At the MACE-MPA-0 (machine-learned potential) level, Ag$_{2}$CdTiSSe$_{3}$ (Amm2) shows a bulk elastic modulus of 34 GPa.
At the MACE-MPA-0 (machine-learned potential) level, Mg$_{2}$Be$_{3}$Se$_{4}$Te (Imm2) shows a bulk elastic modulus of 62 GPa.
According to DFT-PBEsol, Ta4Cu (I4/m) has a bulk elastic modulus of 197 GPa.
At the SevenNet-l3i5 (machine-learned potential) level, La$_{4}$CuAg$_{2}$Ga (R$\bar{3}$m) shows a bulk elastic modulus of 47 GPa.
According to DFT-r2SCAN, Ba$_{2}$Pd$_{6}$SiAs (R$\bar{3}$m) has a bulk elastic modulus of 94 GPa.
According to SevenNet-l3i5 (machine-learned potential), Ni$_{12}$In$_{3}$Sn (P4/mmm) has a bulk elastic modulus of 157 GPa.
According to DFT-r2SCAN, MgGa$_{2}$SiN$_{4}$ (Pmm2) has a bulk elastic modulus of 183 GPa.
At the DFT-r2SCAN level, CsAuC$_{2}$ (P4$_{2}$/mmc) shows a bulk elastic modulus of 30 GPa.